Simulation summary

As1 Bi1 Na6 (11-20) surface (P-6m2), 7.9 Å slab | HSE06 hybrid DFT | average nearest-neighbor distance: 2.971 Å | geometric slab thickness excluding atomic radii: 5.803 Å | closest atom–atom distance: 2.845 Å
Ag1 Al4 Ni3 (11-20) surface (R3m), 5.4 Å slab | DFT (PBEsol) | average nearest-neighbor distance: 2.511 Å | geometric slab thickness excluding atomic radii: 4.335 Å | closest atom–atom distance: 2.288 Å
Ge2 La2 Pd1 (010) surface (C2/m), 8.8 Å slab | r2SCAN meta-GGA | average nearest-neighbor distance: 2.710 Å | geometric slab thickness excluding atomic radii: 6.888 Å | closest atom–atom distance: 2.472 Å
2H-Ag (10-11) surface, 10.9 Å slab | r2SCAN meta-GGA | average nearest-neighbor distance: 2.865 Å | geometric slab thickness excluding atomic radii: 9.089 Å | closest atom–atom distance: 2.848 Å
Fe5 Pd1 Pt4 (101) surface (P4/mmm), 10.6 Å slab | r2SCAN meta-GGA | average nearest-neighbor distance: 2.567 Å | geometric slab thickness excluding atomic radii: 10.17 Å | closest atom–atom distance: 2.404 Å
Ag1 Ba1 Bi1 (11-20) surface (P-6m2), 4.9 Å slab | r2SCAN meta-GGA | average nearest-neighbor distance: 2.965 Å | geometric slab thickness excluding atomic radii: 2.576 Å | closest atom–atom distance: 2.757 Å
Hf2 Ir1 (001) surface (I4/mmm), 5.2 Å slab | r2SCAN meta-GGA | average nearest-neighbor distance: 2.728 Å | geometric slab thickness excluding atomic radii: 2.968 Å | closest atom–atom distance: 2.728 Å
Pd1 Pt3 S8 (R-3m), 2D sheet, 2L | HSE06+D3 | average nearest-neighbor distance: 2.368 Å | distance between the outermost atomic planes: 8.042 Å | average interlayer spacing: 5.579 Å